Calculated properties

compound	symmetry	method	remark	mixing enthalpy with respect to Pm NiPt3Si4 and Pm CoPt3Si4 [meV/atom]
CoNiPt6Si8	Cm	revTPSS	doubtful: it includes the strain energy of another functional's geometry	-1.655